Formula & System & Method & Remark & Result \\
\hline
bare (10$\bar{1}$0) surface of GaN & ordered monolayer of the sulfonic acid C10H5F17O3S (R-SO3H → RSO3* + H*, R = 1H,1H,2H,2H-perfluorodecyl, H* on a surface anion), 2.03 molecules per nm², 1 per cell & r2SCAN+rVV10 on rev-vdW-DF2 geometries & not checked against measurements & SAM formation energy per molecule vs the unfunctionalized surface and gas-phase precursor (negative if exothermic) -4.98 eV \\
clean Pt(111) & ordered monolayer of the amine C4H11N (R-NH2 → RNH2*, R = butyl), 3.75 molecules per nm², 1 per cell & BEEF-vdW on rev-vdW-DF2 geometries & not checked against measurements & SAM formation energy per molecule vs the unfunctionalized surface and gas-phase precursor (negative if exothermic) -0.83 eV; Φ$_{bare}$ 5.92 eV \\
hydroxylated α-quartz SiO$_{2}$(0001) (9.7 geminal silanols/nm²) & ordered monolayer of the aminosilane C10H12F5NSi (O-H* + R-SiMe2(NMe2) → O-SiMe2R* + HNMe2, R = pentafluorophenyl), 1.95 molecules per nm², 2 per cell & BEEF-vdW on rev-vdW-DF2 geometries & not checked against measurements & SAM formation energy per molecule vs the unfunctionalized surface and gas-phase precursor (negative if exothermic) -0.80 eV \\
clean Al(111) & ordered monolayer of the amine C6H7N (R-NH2 → RNH2*, R = phenyl), 4.84 molecules per nm², 2 per cell & r2SCAN+rVV10 on rev-vdW-DF2 geometries & not checked against measurements; a thicker slab binds a little more weakly; not every molecule is bonded to the surface & SAM formation energy per molecule vs the unfunctionalized surface and gas-phase precursor (negative if exothermic) -0.84 eV \\
bare (110) surface of RuAl & ordered monolayer of the amine C4H11N (R-NH2 → RNH2*, R = butyl), 5.32 molecules per nm², 2 per cell & optB88-vdW on rev-vdW-DF2 geometries & not checked against measurements; r2SCAN+rVV10's magnetism here may be an artefact & SAM formation energy per molecule vs the unfunctionalized surface and gas-phase precursor (negative if exothermic) -1.27 eV \\
bare Au(111) & ordered monolayer of the carboxylic acid C12H24O2 (R-COOH → RCOO* + ½ H2, R = undecyl), 5.49 molecules per nm², 2 per cell & rev-vdW-DF2 & not checked against measurements; without the herringbone reconstruction & SAM formation energy per molecule vs the unfunctionalized surface and gas-phase precursor (negative if exothermic) -0.64 eV; reaction energy per unit area relative to the uncoated surface and gas-phase molecules (negative = favorable) -3.5 eV/nm²; Φ$_{bare}$ 5.47 eV \\
clean Nb(110) & ordered monolayer of the amine C8H19N (R-NH2 → RNH2*, R = octyl), 4.34 molecules per nm², 1 per cell & r2SCAN+rVV10 on rev-vdW-DF2 geometries & not checked against measurements & SAM formation energy per molecule vs the unfunctionalized surface and gas-phase precursor (negative if exothermic) -1.56 eV; Φ$_{bare}$ 4.68 eV \\
bare Cu(100) & ordered monolayer of C6H6O (R-OH → RO* + ½ H2, R = phenyl), 4.51 molecules per nm², 2 per cell & r2SCAN+rVV10 on rev-vdW-DF2 geometries & not checked against measurements & SAM formation energy per molecule vs the unfunctionalized surface and gas-phase precursor (negative if exothermic) -0.99 eV; Φ$_{bare}$ 4.65 eV \\
clean β-Ga$_{2}$O$_{3}$ (010) surface & ordered monolayer of the amine C8H19N (R-NH2 → RNH2*, R = octyl), 4.37 molecules per nm², 3 per cell & optB88-vdW on rev-vdW-DF2 geometries & not checked against measurements; the uncoated surface has a lower, rebuilt form; includes a rearrangement of the surface & SAM formation energy per molecule vs the unfunctionalized surface and gas-phase precursor (negative if exothermic) -2.50 eV \\
bare (100) surface of TiN & ordered monolayer of the sulfonic acid C4H10O3S (R-SO3H → RSO3* + ½ H2, R = butyl), 4.48 molecules per nm², 2 per cell & r2SCAN+rVV10 on rev-vdW-DF2 geometries & not checked against measurements & SAM formation energy per molecule vs the unfunctionalized surface and gas-phase precursor (negative if exothermic) -3.19 eV; Φ$_{bare}$ 2.79 eV \\
bare (110) surface of RuO$_{2}$ & ordered monolayer of C6H6O (R-OH → RO* + H*, R = phenyl, H* on a surface anion), 3.4 molecules per nm², 2 per cell & rev-vdW-DF2 & not checked against measurements; r2SCAN+rVV10's magnetism here may be an artefact; without spin, though the layer may be magnetic & SAM formation energy per molecule vs the unfunctionalized surface and gas-phase precursor (negative if exothermic) -2.07 eV; reaction energy per unit area relative to the uncoated surface and gas-phase molecules (negative = favorable) -7.1 eV/nm² \\
clean Ni(111) & ordered monolayer of the phosphonic acid C11H25O3P (R-PO(OH)2 → RPO3H* + ½ H2, R = undecyl), 4.81 molecules per nm², 1 per cell & rev-vdW-DF2 & not checked against measurements & SAM formation energy per molecule vs the unfunctionalized surface and gas-phase precursor (negative if exothermic) -2.33 eV; reaction energy per unit area relative to the uncoated surface and gas-phase molecules (negative = favorable) -11.2 eV/nm²; Φ$_{bare}$ 5.36 eV \\
clean Ta(110) & ordered monolayer of the carboxylic acid C12H25NO2 (R-COOH → RCOO* + ½ H2, R = 11-aminoundecyl), 3.72 molecules per nm², 2 per cell & optB88-vdW on rev-vdW-DF2 geometries & not checked against measurements; a carboxylate has bent over, and binds through its carbon too & SAM formation energy per molecule vs the unfunctionalized surface and gas-phase precursor (negative if exothermic) -4.85 eV \\
clean W(110) & ordered monolayer of the carboxylic acid C7H5F9O2 (R-COOH → RCOO* + ½ H2, R = 1H,1H,2H,2H-perfluorohexyl), 2.83 molecules per nm², 1 per cell & rev-vdW-DF2 & not checked against measurements; a carboxylate has bent over, and binds through its carbon too & SAM formation energy per molecule vs the unfunctionalized surface and gas-phase precursor (negative if exothermic) -2.56 eV; reaction energy per unit area relative to the uncoated surface and gas-phase molecules (negative = favorable) -7.3 eV/nm² \\
bare SnO$_{2}$(110) in the rutile structure & ordered monolayer of the thiol C10H5F17S (R-SH → RS* + H*, R = 1H,1H,2H,2H-perfluorodecyl, H* on a surface anion), 3.11 molecules per nm², 2 per cell & r2SCAN+rVV10 on rev-vdW-DF2 geometries & not checked against measurements; sensitive to the slab's thickness & SAM formation energy per molecule vs the unfunctionalized surface and gas-phase precursor (negative if exothermic) -2.84 eV \\
clean Ir(111) & ordered monolayer of the phosphonic acid C12H27O3P (R-PO(OH)2 → RPO3* + H2, R = dodecyl), 4.49 molecules per nm², 2 per cell & optB88-vdW on rev-vdW-DF2 geometries & not checked against measurements; a thicker slab probably binds a little more strongly & SAM formation energy per molecule vs the unfunctionalized surface and gas-phase precursor (negative if exothermic) -2.31 eV \\
bare GeO$_{2}$(110) in the rutile structure & ordered monolayer of the alcohol C18H38O (R-OH → RO* + H*, R = octadecyl, H* on a surface anion), 4.2 molecules per nm², 3 per cell & BEEF-vdW on rev-vdW-DF2 geometries & not checked against measurements; sensitive to the slab's thickness; protons moved, so the layer isn't quite the equation's product & SAM formation energy per molecule vs the unfunctionalized surface and gas-phase precursor (negative if exothermic) -1.87 eV \\
clean Ru(0001) & ordered monolayer of the sulfonic acid C10H5F17O3S (R-SO3H → RSO3* + ½ H2, R = 1H,1H,2H,2H-perfluorodecyl), 3.17 molecules per nm², 2 per cell & rev-vdW-DF2 & not checked against measurements & SAM formation energy per molecule vs the unfunctionalized surface and gas-phase precursor (negative if exothermic) -2.47 eV; reaction energy per unit area relative to the uncoated surface and gas-phase molecules (negative = favorable) -7.8 eV/nm²; Φ$_{bare}$ 5.35 eV \\
bare MgO(100) & ordered monolayer of the thiol C6H6S (R-SH → RS* + H*, R = phenyl, H* on a surface anion), 3.25 molecules per nm², 2 per cell & rev-vdW-DF2 & not checked against measurements; protons moved, so the layer isn't quite the equation's product & SAM formation energy per molecule vs the unfunctionalized surface and gas-phase precursor (negative if exothermic) -0.86 eV; reaction energy per unit area relative to the uncoated surface and gas-phase molecules (negative = favorable) -2.8 eV/nm² \\
bare CoSi2(111), ending in a Si-Co-Si trilayer & ordered monolayer of the thiol C10H5F17S (R-SH → RS* + ½ H2, R = 1H,1H,2H,2H-perfluorodecyl), 2.73 molecules per nm², 1 per cell & BEEF-vdW on rev-vdW-DF2 geometries & not checked against measurements & SAM formation energy per molecule vs the unfunctionalized surface and gas-phase precursor (negative if exothermic) -2.02 eV; Φ$_{bare}$ 5.36 eV \\
bare WC(0001), ending in W & ordered monolayer of the amine C10H6F17N (R-NH2 → RNH2*, R = 1H,1H,2H,2H-perfluorodecyl), 2.73 molecules per nm², 1 per cell & optB88-vdW on rev-vdW-DF2 geometries & not checked against measurements & SAM formation energy per molecule vs the unfunctionalized surface and gas-phase precursor (negative if exothermic) -2.37 eV \\
clean Re(0001) & ordered monolayer of the carboxylic acid C5H10O2 (R-COOH → RCOO* + ½ H2, R = butyl), 3.81 molecules per nm², 1 per cell & optB88-vdW on rev-vdW-DF2 geometries & not checked against measurements & SAM formation energy per molecule vs the unfunctionalized surface and gas-phase precursor (negative if exothermic) -1.94 eV \\
bare monoclinic HfO$_{2}$($\bar{1}$11) substrate & ordered monolayer of the carboxylic acid C8H8O2 (R-COOH → RCOO* + H*, R = benzyl, H* on a surface anion), 2.29 molecules per nm², 1 per cell & r2SCAN+rVV10 on rev-vdW-DF2 geometries & not checked against measurements & SAM formation energy per molecule vs the unfunctionalized surface and gas-phase precursor (negative if exothermic) -3.48 eV \\
4H-SiC(0001), with one OH on each top Si atom & ordered monolayer of the silanetriol C11H26O4Si (O-H* + R-Si(OH)3 → O-Si(OH)2R* + H2O, R = 11-hydroxyundecyl), 4.07 molecules per nm², 1 per cell & optB88-vdW on rev-vdW-DF2 geometries & not checked against measurements; on the hexagonally stacked one of this polytype's two terraces; the silanes aren't cross-linked & SAM formation energy per molecule vs the unfunctionalized surface and gas-phase precursor (negative if exothermic) -1.84 eV \\
clean Mo(110) & ordered monolayer of the alcohol C8H18O (R-OH → RO* + ½ H2, R = octyl), 4.77 molecules per nm², 1 per cell & r2SCAN+rVV10 on rev-vdW-DF2 geometries & not checked against measurements & SAM formation energy per molecule vs the unfunctionalized surface and gas-phase precursor (negative if exothermic) -2.34 eV; Φ$_{bare}$ 4.76 eV \\
bare (100) surface of TiC & ordered monolayer of the phosphonic acid C6H7O3P (R-PO(OH)2 → RPO3H* + ½ H2, R = phenyl), 3.06 molecules per nm², 2 per cell & rev-vdW-DF2 & not checked against measurements & SAM formation energy per molecule vs the unfunctionalized surface and gas-phase precursor (negative if exothermic) -1.99 eV; reaction energy per unit area relative to the uncoated surface and gas-phase molecules (negative = favorable) -6.1 eV/nm²; Φ$_{bare}$ 4.69 eV \\
bare TiO$_{2}$(110) in the rutile structure & ordered monolayer of the carboxylic acid C12H25NO2 (R-COOH → RCOO* + H*, R = 11-aminoundecyl, H* on a surface anion), 3.49 molecules per nm², 2 per cell & optB88-vdW on rev-vdW-DF2 geometries & not checked against measurements; sensitive to the slab's thickness; protons moved, so the layer isn't quite the equation's product & SAM formation energy per molecule vs the unfunctionalized surface and gas-phase precursor (negative if exothermic) -3.10 eV \\
bare Ti(0001) & ordered monolayer of the phosphonic acid C12H27O3P (R-PO(OH)2 → RPO3H* + ½ H2, R = dodecyl), 3.37 molecules per nm², 1 per cell & optB88-vdW on rev-vdW-DF2 geometries & not checked against measurements; r2SCAN+rVV10's magnetism here may be an artefact; without spin, though the layer may be magnetic & SAM formation energy per molecule vs the unfunctionalized surface and gas-phase precursor (negative if exothermic) -5.34 eV \\
clean Pd(111) & ordered monolayer of the amine C6H7N (R-NH2 → RNH2*, R = phenyl), 4.36 molecules per nm², 2 per cell & r2SCAN+rVV10 on rev-vdW-DF2 geometries & not checked against measurements; r2SCAN+rVV10's magnetism here may be an artefact; not every molecule is bonded to the surface & SAM formation energy per molecule vs the unfunctionalized surface and gas-phase precursor (negative if exothermic) -1.25 eV \\
clean Ag(111) & ordered monolayer of the phosphonic acid C11H25O3P (R-PO(OH)2 → RPO3H* + ½ H2, R = undecyl), 4.63 molecules per nm², 1 per cell & optB88-vdW on rev-vdW-DF2 geometries & not checked against measurements & SAM formation energy per molecule vs the unfunctionalized surface and gas-phase precursor (negative if exothermic) -2.43 eV \\
Ge(111), with one H on each top Ge atom & ordered monolayer of the alkene C12H7F17 (Ge-H* + R-CH=CH2 → Ge-CH2CH2R*, R = 1H,1H,2H,2H-perfluorodecyl), 2.89 molecules per nm², 2 per cell & rev-vdW-DF2 & not checked against measurements & SAM formation energy per molecule vs the unfunctionalized surface and gas-phase precursor (negative if exothermic) -1.99 eV; reaction energy per unit area relative to the uncoated surface and gas-phase molecules (negative = favorable) -5.7 eV/nm² \\
bare (100) surface of ZrN & ordered monolayer of the amine C4H11N (R-NH2 → RNH2*, R = butyl), 3.82 molecules per nm², 2 per cell & BEEF-vdW on rev-vdW-DF2 geometries & not checked against measurements & SAM formation energy per molecule vs the unfunctionalized surface and gas-phase precursor (negative if exothermic) -0.88 eV; Φ$_{bare}$ 2.70 eV \\